OH-terminated amorphous SiO2 (4.1 OH/nm²), reaction O-H* + SiH3(NiPr2) → O-SiH3* + HNiPr2 (first ligand exchange), 1.45 nm² cell
functional: ωB97M-V//r2SCAN+rVV10 with a CCSD(T) cluster correction
remark: not checked against measurements; one patch of a glass that a learned potential made; the reference surface relaxed to a lower form
adsorption energy before reaction (negative if bound): -1.09 eV
reaction energy (from the separated reactants to the separated products): -0.72 eV
reaction energy (from the separated reactants to the adsorbed products, before desorption): -1.27 eV
desorption energy of the gaseous product: 0.54 eV

N2 interstitial in amorphous In-Ga oxide with a cation ratio of In:Ga = 1:1, at a site beside a void where it rests at charge 0 as an N2 molecule, with N bonded to no metal, and N bonded to no metal, Fermi level at the conduction band minimum, against N2 gas
functional: HISS
remark: a learned potential made the glass; not checked against measurements; without dispersion; one site in one model
formation energy (charge 0): 1.93 eV

AlN(10-10), with one NH2 on each top Al and one H on each top N, after adsorbing 2.2 HF per nm², 0.93 nm² cell
functional: r2SCAN+rVV10
highest occupied level of the slab's upper half (relative to vacuum): -5.33 eV
lowest unoccupied level of the slab's upper half (relative to vacuum): -0.96 eV

reaction Ta(Cp)* + H* → Ta* + CpH* on Si-terminated TaSi2(10-12)
functional: rev-vdW-DF2
remark: this method missed its lab check; the saddle is only one stage's, and another may be higher; DFT didn't follow the whole path
activation barrier from the separately adsorbed reactants: 3.99 eV

β-Si3N4(0001) with 6.0 NH2/nm² and 6.0 NH/nm², band of the Si-N stretch of NH2 bonded to Si (mixed with the motion of the slab's own bonds; 2 modes per cell) at the reacting site before the step N-H* + SiMe2(NMe2)2 → N-SiMe2(NMe2)* + HNMe2, 1.5 nm² cell
functional: DFT (PBEsol)
mean length of the stretching bonds: 1.732 Å

bare Si(100) p(2×2) surface with tilted dimers, surface Si atom (bonded to H and 3 Si; 0.3 Å below the adsorbate-free surface's top heavy atom) beside reacted HCl (split into Cl (on Si) and H (on Si)), coverage 0.85 per nm²
functional: r2SCAN+rVV10
remark: other products may be lower
bond length Si-H: 1.49 Å
shortest bond length Si-Si: 2.36 Å
longest bond length Si-Si: 2.41 Å

amorphous In-Ga-Zn-O (In:Ga:Zn = 1:4:1), Ga atom (neighbours O at 1.89, 1.90 and 1.90 Å; H at 1.88 Å; nearest metal Zn at 3.00 Å; 1.66 Å from the defect) with the most spin in its sphere at an O vacancy holding one H (charge 0; as H on metal; the missing O was bonded to 2 Ga and 1 Zn; nearest metals Ga at 1.7 Å, Ga at 2.0 Å, Zn at 2.2 Å, Ga at 3.3 Å and Ga at 3.3 Å)
functional: HSE06 on r2SCAN geometries
remark: a learned potential made the glass; it may ionize in a larger cell; this form is never the stable one in HSE06
net s spin on the atom (in its PAW sphere): 0.132 electrons
net p spin on the atom (in its PAW sphere): 0.074 electrons
net d spin on the atom (in its PAW sphere): 0.007 electrons

hydroxylated α-Al2O3(0001) surface with 15.3 bridging OH groups per nm², surface O atom (bonded to 2 Al, and to Zr of the adsorbate; level with the adsorbate-free surface's top heavy atom; one of 2 alike) beside the adsorbed product of the step O-H* + O-ZrCl3* → (O)2ZrCl2* + HCl (earlier: ZrCl4 binds at O-H and loses Cl as HCl), coverage 0.73 per nm²
functional: r2SCAN+rVV10
remark: the product may have lower forms
shortest bond length O-Al: 1.84 Å
longest bond length O-Al: 1.90 Å
bond length O-Zr (to the adsorbate): 1.93 Å

Ruddlesden–Popper (RP) compound Sr4Ti3O10, (001) film at -2% biaxial strain, space group Cmce
functional: DFT (PBEsol)
remark: not checked against measurements
strain energy relative to the stress-free cell: 162.9 meV per formula unit
mean in-plane stress (positive if tensile): -6.1 GPa

amorphous In-Ga mixed oxide with a molar In-to-Ga ratio of 3:1, O atom (bonded to 2 In and 1 Ga; 3.54 Å from the defect) at interstitial H (charge -1; as a hydroxyl; nearest metals Ga at 2.4 Å, Ga at 2.5 Å, In at 2.7 Å, Ga at 2.8 Å and In at 3.0 Å)
functional: LAK on r2SCAN geometries
remark: such values missed their lab check; a learned potential made the glass; it may ionize in a larger cell; metals trap two of the electrons, and in HSE06 such forms are almost never as stable as charge +1; includes a lasting rearrangement of the glass
quadrupole coupling C_Q of ¹⁷O: 4.72 MHz

monoclinic IGZO in P2/m, monoclinic, Li dopant on a Zn site next to an O monovacancy, Ga and Zn ordered in rows, charge +1, on the O site with 1 Zn at 1.98 Å and 3 In at 2.15 to 2.17 Å, atom: Li with 4 O at 1.91 to 1.97 Å, part of the defect
functional: PBEsol ΔSCF on r2SCAN geometries
remark: such values missed their lab check, which had only other elements
core-level Li 1s binding-energy shift (relative to Li on Zn's site at charge -1): 0.58 eV

the aqueous cleavage of the Si-C bond of SiF3-CH3 (a cluster model of a low-k organosilicate) by HF2⁻, 6 further explicit waters, etchant at 1 mol/L, associative path
functional: LC-ωPBE-D3(BJ)/SMD//B3LYP-D4
remark: this method missed its lab check
Gibbs energy barrier at 25 °C (largest rise from the reactants or any minimum reached first): 116.3 kJ/mol
log10 of the Eyring rate per bond in s⁻¹ (25 °C, 1 mol/L of etchant): -7.6